[HSE06 + spin-orbit coupling] HgGeS (P3m1): Seebeck coefficient at zero doping and 600 K with 1/τ(E) ∝ DOS(E) = -752 uV/K, Seebeck coefficient at zero doping and 900 K with 1/τ(E) ∝ DOS(E) = -513 uV/K